Computed values

| Compound | Symmetry | System | Method | Atomic volume [Å³ per atom] |
|---|---|---|---|---|
| C6FI2N3O6 | C2 | at a pressure of 2 GPa | optB88-vdW | 14 |